Simulation summary

We ran PET-MAD-S 1.6 (machine-learned potential) on high tridymite (silica) (-0.8% biaxial strain in the (10-10) plane) and found that its ΔE vs. the undeformed cell is 1.534 meV/atom and its half-trace of the in-plane stress tensor (compression negative) is -1.823 GPa.
When Ti12BCSi4 [P-62m, hexagonal] (-0.8% biaxial strain in the (0001) plane) is calculated with SevenNet-l3i5 (machine-learned potential), the ΔE vs. the undeformed cell is 1.429 meV/atom and the half-trace of the in-plane stress tensor (compression negative) is -2.000 GPa.
We ran PET-MAD-S 1.6 (machine-learned potential) on In2Au3 [P-3m1, trigonal] (+2.4% biaxial strain in the (0001) plane) and found that its ΔE vs. the undeformed cell is 9.039 meV/atom and its half-trace of the in-plane stress tensor (compression negative) is 2.827 GPa.
We ran PET-OMat-S (machine-learned potential) on Cu5Ag2Co [P3m1, trigonal] (-2.25% uniaxial strain along [1-100], other dimensions held) and found that its ΔE vs. the undeformed cell is 4.279 meV/atom and its applied uniaxial stress (σ > 0 for tension) is -4.708 GPa.
We ran PET-OMat-S (machine-learned potential) on Chevrel-phase Mo6BaS8 (-1.6% biaxial strain in the (0001) plane) and found that its ΔE vs. the undeformed cell is 2.784 meV/atom and its half-trace of the in-plane stress tensor (compression negative) is -1.511 GPa.
When Ga5P3As2 [R3m, rhombohedral] (-1.5% biaxial strain in the (0001) plane) is calculated with PET-MAD-S 1.6 (machine-learned potential), the ΔE vs. the undeformed cell is 5.245 meV/atom and the half-trace of the in-plane stress tensor (compression negative) is -2.687 GPa.
We ran optB88-vdW on W3NbSe6Te2 [Pm, monoclinic] (+1.6% uniaxial strain along [010]) and found that its ΔE vs. the undeformed cell is 2.508 meV/atom and its applied uniaxial stress (σ > 0 for tension) is 2.131 GPa.
We ran MACE-MPA-0 (machine-learned potential) on Ta2ZrC3 [C2/m, monoclinic] (+1.5% biaxial strain in the (001) plane) and found that its ΔE vs. the undeformed cell is 10.71 meV/atom and its half-trace of the in-plane stress tensor (compression negative) is 9.569 GPa.